Simulation summary

TaClBr2 + Br channel of gas-phase TaClBr3 dissociation by CCSD(T)//ωB97X-D3(BJ) (remark: not checked against measurements; a ground state's spin is unsure) -> bond dissociation energy D_0 3.75 eV
MoCl4 + F channel of gas-phase MoFCl4 dissociation by ωB97M-V//ωB97X-D3(BJ) (remark: not checked against measurements) -> bond dissociation energy D_0 3.20 eV
gas-phase dissociation Mo(EtCp)2H → Mo(EtCp)2 + H by ωB97M-V//ωB97X-D3(BJ) (remark: not checked against measurements) -> bond dissociation energy D_0 2.64 eV
gas-phase dissociation RhCp(CO)(PMe3) → Rh(CO)(PMe3) + Cp by PBE0-D3(BJ)//ωB97X-D3(BJ) (remark: not checked against measurements) -> bond dissociation energy D_0 3.69 eV
dissociation of an isolated Mn(allyl) molecule into atomic manganese and an allyl radical by B2GP-PLYP-D3(BJ)//ωB97X-D3(BJ) (remark: not checked against measurements) -> bond dissociation energy D_0 0.96 eV
TaBr3 + Br channel of gas-phase TaBr4 dissociation by CCSD(T)//ωB97X-D3(BJ) (remark: not checked against measurements; a ground state's spin is unsure) -> bond dissociation energy D_0 3.77 eV
gas-phase dissociation TiCpBr3 → TiCpBr2 + Br by r2SCAN-D4//ωB97X-D3(BJ) (remark: not checked against measurements) -> bond dissociation energy D_0 3.22 eV
LuCl2 + Cl channel of gas-phase LuCl3 dissociation by B2GP-PLYP-D3(BJ)//ωB97X-D3(BJ) (remark: not checked against measurements) -> bond dissociation energy D_0 5.13 eV
PtCl(CO)2 + Cl channel of gas-phase PtCl2(CO)2 dissociation by B2GP-PLYP-D3(BJ)//ωB97X-D3(BJ) (remark: not checked against measurements) -> bond dissociation energy D_0 3.35 eV
LaBr2(NH2) → LaBr2 + NH2 (gas phase) by B2GP-PLYP-D3(BJ)//ωB97X-D3(BJ) (remark: not checked against measurements) -> bond dissociation energy D_0 4.12 eV
gas-phase dissociation MoPhF5 → MoF5 + Ph by B2GP-PLYP-D3(BJ)//ωB97X-D3(BJ) (remark: not checked against measurements) -> bond dissociation energy D_0 1.65 eV
gas-phase dissociation HfCp(OMe)2 → HfCp(OMe) + OCH3 by ωB97M-V//ωB97X-D3(BJ) (remark: not checked against measurements; spin-contaminated) -> bond dissociation energy D_0 4.90 eV